## Cs2Al2As2O7 in Imm2
DFT-r2SCAN results
Pugh's ratio B/G: 2.59
longitudinal wave velocity: 4.45 km/s
transverse elastic wave velocity vt: 2.25 km/s
average sound velocity: 2.52 km/s
θ_Debye: 282 K
minimum lattice thermal conductivity: 0.70 W/(m K)

## sodium palladium oxide NaPd3O4 in Pm-3n
DFT-r2SCAN results
rigidity modulus: 61.5 GPa
Young's modulus: 166 GPa
Poisson's ratio (μ): 0.35
volumetric mass density: 7.42 g cm⁻³
hydrostatic bulk modulus: 187 GPa
universal anisotropy factor AU: 0.36

## strontium aluminum antimonide Sr3AlSb3 in Cmce
DFT-HSE06 results
calculated lowest direct bandgap: 1.03 eV
calculated Eg (with SOC): 0.83 eV
calculated minimum vertical band gap in the presence of SOC: 0.83 eV
observed: band gap = 0.7 eV

## iridium indium boride Ir3InB2 in Pmma
DFT-r2SCAN results
distance between the nearest iridium and boron atoms: 2.11 angstrom
In–In nearest-neighbor distance: 2.85 angstrom

## intermetallic ScHfPd6 in P4/mmm
DFT-r2SCAN results
calculated bandgap: 0.0 eV

## thallium calcium lead iodide Tl2CaPbI6 in R3
r²SCAN+rVV10 results
occupation n_5p per I atom: 5.4
centre of gravity of the occupied I 5p states with respect to the top of the valence band: -1.38 eV

## ordered Mg0.25Hg0.75S in P-43m
r²SCAN+rVV10 results
n-type DOS effective mass: 0.11 mₑ
effective density of states in the conduction band at 300 K: 8.8e+17 cm^-3
E_CB2 − E_CB1: 2.47 eV
hole eff. mass: 0.93 mₑ
hole DOS effective mass: 2.8 mₑ
Nv at 300 K: 1.2e+20 cm^-3

## magnesium beryllium hydride MgBe2H6 in Ibam
DFT-r2SCAN results
Bader volume averaged over Mg sites: 6.6 Å³
Bader volume averaged over Be sites: 2.0 Å³
Bader volume averaged over H sites: 12.6 Å³

## K3InSi2O7 in P63/mmc
DFT-r2SCAN results
occupation n_3p per K atom: 6.0
centre of gravity of the occupied K 3p states with respect to the top of the valence band: -11.78 eV
occupation n_5s per In atom: 0.5
centre of gravity of the occupied In 5s states with respect to the top of the valence band: -6.06 eV
occupation n_5p per In atom: 0.8
centre of gravity of the occupied In 5p states with respect to the top of the valence band: -4.02 eV

## TaNbGe2As2 in P4mm
DFT-r2SCAN results
N(EF): 0.29 per eV per atom

## CuPt2RhO6 in Cmmm
DFT-HSE06 results
calculated bandgap: 0.0 eV

## sodium strontium actinium sulfide NaSr2AcS4 in P2/m
r²SCAN+rVV10 results
occupation n_6d per Ac atom: 1.8
occupation n_5f per Ac atom: 0.5
centre of gravity of the occupied Ac 5f states with respect to the top of the valence band: -2.15 eV
occupation n_3p per S atom: 5.1
centre of gravity of the occupied S 3p states with respect to the top of the valence band: -1.23 eV

## scandium tantalum ruthenium silicide Sc2TaRu5Si2 in P4/mbm, 99Ru nuclear gamma resonance (NGR) spectrum
DFT-r2SCAN results
site-averaged isomer shift δIS (rel. to Ru metal): -0.24 mm/s

## bismuth zinc scandium oxide BiZn2ScO6 in R3
DFT-r2SCAN results
⟨q_Bader⟩(Bi): 2.61 e
⟨q_Bader⟩(Zn): 1.35 e
⟨q_Bader⟩(Sc): 2.14 e
⟨q_Bader⟩(O): -1.24 e

## La4Bi2PN2 in C2/m
r²SCAN+rVV10 results
absorption cross section per unit volume of a small sphere in water from 400 to 700 nm: 7.8 μm²/μm³
absorption cross section per unit volume of a small sphere in water from 700 to 1350 nm: 7.4 μm²/μm³

## lanthanum dioxide carbonate in Ama2
r²SCAN + spin-orbit coupling results
spin-splitting energy ΔE (VB): 9 meV
spin splitting of the conduction band: 0.00 meV